Calculated properties

Q: What does r2SCAN+SOC give for the neutral V_As defect in hexagonal As3 Sc5 [P63/mcm] (cell size N_atoms = 32)?
A: The average DOS within approximately ±0.4 eV of the Fermi level is 0.810 states/eV per atom.

Task: estimate the HSE result for Tl substituting for In in Rh3In [I4/mmm] (1 in 8).
Answer: average DOS within approximately ±0.4 eV of the Fermi level 0.561 states/eV per atom

Q: What does r2SCAN+SOC give for a neutral Y vacancy (3-fold site) in Y8CTe3S3 [R-3m] (30-atom cell)?
A: The average DOS within approximately ±0.4 eV of the Fermi level is 0.504 states/eV per atom.

Task: estimate the GGA-PBEsol result for the Cl_Se defect (6-fold site) in tetragonal Sc6 Se8 Y1 [I4/mmm] (1-in-16 replacement).
Answer: average DOS within approximately ±0.4 eV of the Fermi level 0.463 states/eV per atom

Q: What does HSEsol give for the Bi_Ti defect in hexagonal Ge1 N1 Ti2 [P63/mmc] (doped with 6.25% bismuth)?
A: The average DOS within approximately ±0.4 eV of the Fermi level is 0.431 states/eV per atom.

Task: estimate the GGA-PBEsol result for the Sc_Ag defect in phi-AgIn2 (1-in-8 replacement).
Answer: average DOS within approximately ±0.4 eV of the Fermi level 0.431 states/eV per atom

Task: estimate the r²SCAN result for tetragonal Cd3 Se1 Sn2 Te4 [I4/mmm].
Answer: average DOS within approximately ±0.4 eV of the Fermi level 0.181 states/eV per atom

Q: What does vdW-DF give for orthorhombic Mn1 Mo1 V2 [Pmma]?
A: The average DOS within approximately ±0.4 eV of the Fermi level is 0.642 states/eV per atom.

Task: estimate the HSE result for the neutral Ir_Cu defect in orthorhombic Al3 Cu2 Ir2 Ni1 [Cmm2] (cell size N_atoms = 32).
Answer: average DOS within approximately ±0.4 eV of the Fermi level 0.333 states/eV per atom

Q: What does HISS give for Sc6Ru5Fe [Immm]?
A: The average DOS within approximately ±0.4 eV of the Fermi level is 0.399 states/eV per atom, the spin polarization around the Fermi energy is -3.50 % and the highest spin magnetic moment among all atomic sites is 3.124 μ_B.

Q: What does GGA-PBEsol give for P substituting for N (site 6 of 6) in HfZr4NbN6 [P3m1] (1 in 18)?
A: The average DOS within approximately ±0.4 eV of the Fermi level is 0.341 states/eV per atom.

Task: estimate the MS-B86bl result for tetragonal Pd3 Pt1 Zn2 [P4/mmm].
Answer: average DOS within approximately ±0.4 eV of the Fermi level 0.663 states/eV per atom

Q: What does r2SCAN+D3(BJ) give for the neutral V_Al defect (4-fold site) in trigonal Al6 Rh1 Zn2 [P31m] (cell size N_atoms = 27)?
A: The average DOS within approximately ±0.4 eV of the Fermi level is 0.352 states/eV per atom.

Q: What does GGA-PBEsol give for orthorhombic Ir3 Mo2 Si4 [Imm2]?
A: The average DOS within approximately ±0.4 eV of the Fermi level is 0.503 states/eV per atom.

Q: What does GGA-PBEsol give for MoWCoNi2Si4 [Cm]?
A: The average DOS within approximately ±0.4 eV of the Fermi level is 0.522 states/eV per atom, the Hill-averaged shear modulus G_H is 71.17 GPa, the VRH-averaged elastic modulus E is 190.5 GPa, the maximum phonon frequency at Γ (simulation cell) is 386.1 1/cm, the formation energy referenced to the Imm2 phases of W2CoNi2Si4 and Mo2CoNi2Si4 is 0.374 meV/atom and the Voigt-Reuss-Hill Poisson ratio ν_VRH is 0.338.

Task: estimate the v2-sregTM result for rhombohedral Mo2 Ru5 [R-3m].
Answer: average DOS within approximately ±0.4 eV of the Fermi level 1.134 states/eV per atom

Task: estimate the r2SCAN+SOC result for the neutral Rh_Pt defect in tetragonal Pt1 Rh1 [P4/nmm] (cell size N_atoms = 32).
Answer: average DOS within approximately ±0.4 eV of the Fermi level 1.408 states/eV per atom

Task: estimate the WC result for triclinic Al6 As4 Ga1 P3 [P-1].
Answer: average DOS within approximately ±0.4 eV of the Fermi level 0.364 states/eV per atom

Q: What does r²SCAN give for the Pd_Ta defect (3-fold site) in epsilon-TaN [P-62m] (1-in-18 replacement)?
A: The average DOS within approximately ±0.4 eV of the Fermi level is 0.202 states/eV per atom.

Task: estimate the rev-vdW-DF2 result for the neutral V_Zr defect (site 3 of 3) in trigonal Al1 C2 Ta2 Zr3 [P3m1] (cell size N_atoms = 32).
Answer: average DOS within approximately ±0.4 eV of the Fermi level 0.616 states/eV per atom

Task: estimate the rVV10 result for monoclinic S4 Te2 Ti3 [C2/m].
Answer: average DOS within approximately ±0.4 eV of the Fermi level 0.429 states/eV per atom, Hill-averaged shear modulus G_H 18.72 GPa, VRH-averaged elastic modulus E 46.44 GPa and Voigt-Reuss-Hill Poisson ratio ν_VRH 0.241

Task: estimate the r²SCAN result for trigonal ordered HfSe1.75Te0.25 [P3m1].
Answer: average DOS within approximately ±0.4 eV of the Fermi level 0.153 states/eV per atom

Q: What does HSE give for the Cd_Au defect (next to 4 Al, 1 Au and 5 Mn) in tetragonal Al1 Au3 Mn2 [P4mm] (1-in-12 replacement)?
A: The average DOS within approximately ±0.4 eV of the Fermi level is 0.224 states/eV per atom, the spin polarization around the Fermi energy is 8.50 %, the M_tot per cell is 35.98 μ_B and the highest spin magnetic moment among all atomic sites is 4.454 μ_B.

Task: estimate the r2SCAN+SOC result for the Mo_W defect (next to 12 V and 2 W) in orthorhombic V13 W3 [Amm2] (1-in-6 replacement).
Answer: average DOS within approximately ±0.4 eV of the Fermi level 1.356 states/eV per atom

Q: What does r²SCAN give for tetragonal Ag1 Ge2 Hf1 [P4/nmm]?
A: The average DOS within approximately ±0.4 eV of the Fermi level is 0.366 states/eV per atom.

Task: estimate the r2SCAN+rVV10 result for the Ag_Cu defect (5-fold site) in orthorhombic As2 Ca1 Cu2 [Cmme] (1-in-12 replacement).
Answer: average DOS within approximately ±0.4 eV of the Fermi level 0.264 states/eV per atom

Q: What does MS1 give for the Li_Pd defect in cubic Pd1 Zn7 [Fm-3m] (1-in-4 replacement)?
A: The average DOS within approximately ±0.4 eV of the Fermi level is 0.276 states/eV per atom.

Q: What does GGA-PBEsol give for the Pb_Ta defect in tetragonal ordered Ta0.5Nb0.5Ru3 [I4/mmm] (1-in-4 replacement) (remark: doubtful: it relaxed to a cell whose proportions differ from the given one's by over 8%)?
A: The average DOS within approximately ±0.4 eV of the Fermi level is 1.123 states/eV per atom.

Task: estimate the HSE12 result for the Pb_Ga defect in triclinic As3 Ga1 In3 N1 [P1] (1-in-4 replacement).
Answer: average DOS within approximately ±0.4 eV of the Fermi level 0.080 states/eV per atom

Q: What does r²SCAN give for the neutral V_Sc defect (site 2 of 3) in orthorhombic Bi1 Sb4 Sc5 [Immm] (cell size N_atoms = 30)?
A: The average DOS within approximately ±0.4 eV of the Fermi level is 0.292 states/eV per atom.

Task: estimate the r²SCAN result for the Ni_Fe defect in tetragonal Co4 Fe1 Ga3 [P4/mmm] (1-in-4 replacement).
Answer: average DOS within approximately ±0.4 eV of the Fermi level 0.413 states/eV per atom, spin polarization around the Fermi energy -0.64 % and highest spin magnetic moment among all atomic sites 3.073 μ_B

Q: What does GGA-PBEsol give for Ru4TaNb3C6 [P1]?
A: The average DOS within approximately ±0.4 eV of the Fermi level is 0.401 states/eV per atom and the formation energy referenced to the C2/m phases of Ru2Ta2C3 and Ru2Nb2C3 is -0.570 meV/atom.